Task: estimate the r2SCAN result for Ca3MoO6 [#148].
Answer: ε∞ 4.00, lowest optical phonon frequency ω_opt(Γ) 112 cm-1 and top of the phonon spectrum at Γ with the LO–TO correction applied 778 cm-1